Calculated properties

MgFeGe (space group P4/nmm, #129) / DFT (r2SCAN) / largest atomic moment: 2.69 μB / magnetisation: 0.61 T / size of the spin polarisation at Fermi level: 9 % / lead of parallel spins over the best other order: 6 meV per magnetic atom
MnCo₂Ni₈ (space group C2/m, #12) / DFT (r2SCAN) / largest atomic moment: 3.51 μB / magnetisation: 1.28 T / size of the spin polarisation at Fermi level: 64 % / lead of parallel spins over the best other order: 50 meV per magnetic atom
ScMo₂O₆ (space group P2₁/c, #14) / hybrid DFT (HSE06) / largest atomic moment: 0.48 μB / magnetisation: 0.00 T / lead of parallel spins over the best other order: -9 meV per magnetic atom
MnIn₂F₆ (space group P1̄, #2) / r2SCAN+rVV10 / largest atomic moment: 4.12 μB / magnetisation: 0.00 T / lead of parallel spins over the best other order: -2 meV per magnetic atom
SrRu₂ (space group Fd3̄m, #227) / DFT (r2SCAN) / largest atomic moment: 1.15 μB / magnetisation: 0.45 T / size of the spin polarisation at Fermi level: 13 % / lead of parallel spins over the best other order: 61 meV per magnetic atom
Ho₂CoC (space group P2₁/m, #11) / DFT (r2SCAN) (remark: 4f moments left out) / largest atomic moment: 1.50 μB / magnetisation: 0.00 T / size of the spin polarisation at Fermi level: 0.00 % / lead of parallel spins over the best other order: -7 meV per magnetic atom
FeSeO₄ (iron(II) selenate) (space group Cmcm, #63) / r2SCAN+U / largest atomic moment: 3.45 μB / magnetisation: 0.00 T / lead of parallel spins over the best other order: -11 meV per magnetic atom
Sc₂Al (space group P6₃/mmc, #194) / DFT (r2SCAN) / largest atomic moment: 0.31 μB / magnetisation: 0.14 T / size of the spin polarisation at Fermi level: 53 % / lead of parallel spins over the best other order: 8 meV per magnetic atom
Fe₈Zn (space group I4/mmm, #139) / DFT (r2SCAN) / largest atomic moment: 2.81 μB / magnetisation: 2.29 T / size of the spin polarisation at Fermi level: 50 % / lead of parallel spins over the best other order: 232 meV per magnetic atom
TiPo (space group P6₃/mmc, #194) / DFT (r2SCAN) / largest atomic moment: 1.55 μB / magnetisation: 0.00 T / size of the spin polarisation at Fermi level: 0.00 %
Zr₃TaCo₈ (space group R3m, #160) / DFT (r2SCAN) / largest atomic moment: 1.44 μB / magnetisation: 0.65 T / size of the spin polarisation at Fermi level: 39 % / lead of parallel spins over the best other order: 28 meV per magnetic atom
DyMnFe (space group Imma, #74) / DFT (r2SCAN) (remark: 4f moments left out) / largest atomic moment: 3.55 μB / magnetisation: 0.00 T / size of the spin polarisation at Fermi level: 0.00 % / lead of parallel spins over the best other order: -82 meV per magnetic atom